Compound, System, Theory, Remark, Result
"InGaZnO4 (amorphous, low density, 5.53 g/cm³)", "Zn atom (bonded to 4 O; 3.46 Å from the defect) at an O vacancy holding one H (charge +1; as H on metal; the missing O was bonded to 2 In and 1 Zn; nearest metals In at 1.9 Å, In at 2.0 Å, In at 3.2 Å, Zn at 3.4 Å and In at 3.4 Å)", LAK on r2SCAN geometries, such values missed their lab check; a learned potential made the glass; includes a lasting rearrangement of the glass, zinc-67 quadrupolar coupling C_Q -32.5 MHz
"amorphous mixed oxide of indium, gallium and zinc in the atomic proportions 1:3:6", "Zn atom (bonded to 4 O at 1.94 to 2.06 Å), defect-free, quenched sample 2", HSE06 on r2SCAN geometries, such values missed their lab check; a learned potential made the glass, zinc-67 quadrupolar coupling C_Q 30.5 MHz
amorphous In-Zn oxide (In:Zn = 1:3), "Zn atom (bonded to 4 O at 1.89 to 2.19 Å), defect-free, quenched sample 2", r²SCAN, such values missed their lab check; a learned potential made the glass, zinc-67 quadrupolar coupling C_Q 28.6 MHz; asymmetry ηQ of the quadrupole coupling tensor 0.59